First-principles data

1. CaCu$_3$O$_4$ (space group Cmmm, orthorhombic), Y replacing Ca, 1 out of 4: BEEF-vdW (remark: doubtful: the moment doesn't fit the electron count, so bands are partly filled on this k-mesh) M$_{tot}$ per cell 3.464 μ_B, highest spin moment of any atom 0.364 μ_B
2. O$_5$Ta$_2$ (space group Pmmn, orthorhombic), Al replacing Ta, doped with 6.25% aluminum: r2SCAN (remark: doubtful: the moment doesn't fit the electron count, so bands are partly filled on this k-mesh) M$_{tot}$ per cell 1.548 μ_B, highest spin moment of any atom 0.888 μ_B